DFT results

GaAlBP3 [Imm2] by MACE-MPA-0 (machine-learned potential) -> bulk modulus B 87 GPa
Y<sub>4</sub>Hf<sub>3</sub> [I4/mmm, No. 139] by DFT-r2SCAN -> elastic stiffness constant C<sub>33</sub> 70.77 GPa, elastic stiffness constant C<sub>44</sub> 31.59 GPa, Hill-averaged Poisson ratio 0.305, polycrystalline longitudinal sound velocity 3.390 km s⁻¹, S-wave velocity of the polycrystalline material 1.795 km s⁻¹, Debye temperature from elastic constants 197.1 K
D1a WNi<sub>4</sub>, -3% biaxial strain in the (110) plane by PET-OMAD-S (machine-learned potential) -> total energy per atom referenced to zero strain 24.54 meV atom⁻¹, ⟨σ<sub>∥</sub>⟩ (tension positive) -12.10 GPa
PrMo2Si2C [P4/mmm], -2.25% biaxial strain in the (001) plane, other dimensions held by DFT-PBEsol -> spectral reflectance at 589 nm 51.67 %, refractive index n (λ = 589 nm) 3.189, optical extinction coefficient at a wavelength of 589 nm 2.974, refractive index n (λ = 193 nm) 1.949, optical extinction coefficient at a wavelength of 193 nm 2.494
B<sub>5</sub>AlP<sub>5</sub>As [P3m1, No. 156], +1.5% uniaxial strain along [11-20] by PET-OMat-S (machine-learned potential) -> V/N 13.5 Å^3/atom
ordered Zn<sub>0.2</sub>Hg<sub>0.8</sub>S<sub>0.8</sub>Se<sub>0.2</sub> [P1, No. 1] by DFT-HSE06 (remark: doubtful: two programs disagree under PBEsol) -> V/N 25.4 Å^3/atom
ordered FeMn<sub>2</sub>In<sub>0.75</sub>Ga<sub>0.25</sub> [Pm-3m, No. 221] by r2SCAN-L (remark: doubtful: it includes the strain energy of another functional's geometry) -> heat of formation 0.09 eV atom⁻¹
KRuO<sub>3</sub> [R-3, No. 148], +4.5% biaxial strain in the (0001) plane, other dimensions held by PBEsol+DMFT -> long-time d-shell moment in the paramagnet (maximum over sites) 0.441 μ_B, instantaneous d-shell moment (maximum over sites) 1.774 μ_B, quasiparticle mass enhancement factor m*/m<sub>b</sub> 1.419